Computed values

We ran GGA-PBEsol on magnesium silver chloride (MgAgCl3) in P-31m, no. 162 and found that its me* is 0.42 m0.